compound, symmetry, functional, result
ordered LaRh2Ga0.5Al1.5, "P-4m2, tetragonal", r²SCAN, average DOS within approximately ±0.2 eV of the Fermi level 0.509 states/eV per atom; Voigt–Reuss–Hill shear modulus 34.04 GPa; VRH-averaged elastic modulus E 93.32 GPa; elastic constant C11 175.4 GPa; elastic constant C12 88.93 GPa; elastic constant C13 96.18 GPa
Sc2AuGe3, P3m1, GGA-PBEsol, average DOS within approximately ±0.2 eV of the Fermi level 0.500 states/eV per atom
Co2Mo4Ta3, "P-3m1, trigonal", r²SCAN, average DOS within approximately ±0.2 eV of the Fermi level 0.766 states/eV per atom; near-E_F spin polarization 30.75 %; largest local spin magnetic moment μ_spin 1.821 Bohr magnetons
In2Pd6Sc, "P-62m, hexagonal", HSE06, average DOS within approximately ±0.2 eV of the Fermi level 0.318 states/eV per atom